Computed values

Compound; Space group; Functional; V/N [Å^3/atom]
ZnHf2; #139; TPSS; 19.3